Calculated properties

DD-PBE0 predicts that H interstitial in amorphous InGaZnO4 (cooling rate 270 K/ps) (32 sampled sites that can trap electrons, Fermi level at the conduction band minimum) (remark: a learned potential made the glass) has a fraction of sites for which q = +1 is the stable charge state of 75 % and a fraction of sites for which q = -1 is the stable charge state of 25 %.